Calculated properties

Within r2SCAN+rVV10, polar orthorhombic (Pca21) Hf0.25Zr0.75O2 with Y on 12.5% of the cation sites and compensating vacancies on 3.12% of the O sites (stress-free, one quasi-random Zr21Hf7Y4O62 cell, single domain, axis 1 the long one and 3 along the polarization as counted from fluorite) (remark: a more distorted form of the stress-free polar phase is lower) is found to have a clamped-ion piezoelectric constant e33 of 0.50 C/m², an internal-strain part of the piezoelectric constant e33 of -1.42 C/m² and a clamped-ion elastic constant C33 of 416 GPa.
w-AlN:Y with Y at 33.3% of cation sites ((0001) film at -1% biaxial strain, one quasi-random Al32Y16N48 cell, single domain) was studied in r2SCAN+rVV10, where its clamped-ion piezoelectric constant e33 equals -0.58 C/m², its internal-strain part of the piezoelectric constant e33 equals 2.49 C/m² and its clamped-ion elastic constant C33 equals 365 GPa.
the polar o-phase of Hf0.5Zr0.5O2 (Pca2₁) ((111) film at -3% biaxial strain, one quasi-random Hf16Zr16O64 cell, single domain, axis 1 the long one and 3 along the polarization as counted from fluorite) was studied in r2SCAN+rVV10, where its clamped-ion piezoelectric constant e33 equals 0.65 C/m², its internal-strain part of the piezoelectric constant e33 equals -3.00 C/m² and its clamped-ion elastic constant C33 equals 472 GPa.
wurtzite Al0.75Sc0.25N with hafnium substituted on 18.8% of cation sites and a compensating cation-vacancy concentration of 6.25% of cation sites (stress-free, one quasi-random Al24Sc12Hf9N48 cell, single domain) was studied in r2SCAN+rVV10, where its clamped-ion piezoelectric constant e33 equals -0.08 C/m², its internal-strain part of the piezoelectric constant e33 equals 4.38 C/m² and its clamped-ion elastic constant C33 equals 357 GPa.
Within r2SCAN+rVV10, wurtzite Al0.67Sc0.33N with Mg on 12.5% of the cation sites and compensating vacancies on 4.17% of the N sites (stress-free, one quasi-random Al26Sc16Mg6N46 cell, single domain) is found to have a clamped-ion piezoelectric constant e33 of -0.31 C/m², an internal-strain part of the piezoelectric constant e33 of 3.12 C/m² and a clamped-ion elastic constant C33 of 328 GPa.
w-AlN:Y with Y at 16.7% of cation sites ((0001) film at +1% biaxial strain, one quasi-random Al40Y8N48 cell, single domain) was studied in r2SCAN+rVV10, where its clamped-ion piezoelectric constant e33 equals -0.44 C/m², its internal-strain part of the piezoelectric constant e33 equals 2.41 C/m² and its clamped-ion elastic constant C33 equals 394 GPa.
polar orthorhombic (Pca21) HfO2 with Y on 6.25% of the cation sites, Si on 3.12% of the cation sites and compensating vacancies on 1.56% of the O sites (stress-free, one quasi-random Hf29Y2SiO63 cell, single domain, axis 1 the long one and 3 along the polarization as counted from fluorite) was studied in r2SCAN+rVV10, where its clamped-ion piezoelectric constant e33 equals 0.57 C/m², its internal-strain part of the piezoelectric constant e33 equals -1.42 C/m² and its clamped-ion elastic constant C33 equals 450 GPa.
Within r2SCAN+rVV10, polar orthorhombic (Pca21) HfO2 with Cd on 6.25% of the cation sites and compensating vacancies on 3.12% of the O sites (stress-free, one quasi-random Hf30Cd2O62 cell, single domain, axis 1 the long one and 3 along the polarization as counted from fluorite) is found to have a clamped-ion piezoelectric constant e33 of 0.55 C/m², an internal-strain part of the piezoelectric constant e33 of -1.68 C/m² and a clamped-ion elastic constant C33 of 430 GPa.